Computed values

Formula & Symmetry & Functional & Remark & CBM effective mass [m0] \\
\hline
trigonal Sb5AlN3P3 & #156 & LAK & doubtful: the gap is so narrow that the bands may be inverted & 0.40 \\
Cu2GaAlSe2S2 & P1 & LDA & - & 0.13 \\
GaScAl2N4 & Cm & TASK & - & 0.56 \\
trigonal BaAl2Ge2O8 & #147 & r²SCAN & - & 0.45 \\
trigonal InAl2P2As & #156 & TASK & - & 0.34 \\
monoclinic K5CuO4 & #12 & r2SCAN-L & - & 5.28 \\
Ca4NPTe & Cmcm & SOGGA11 & - & 0.33 \\
rhombohedral Ba2AgAs & #166 & r²SCAN & - & 0.34 \\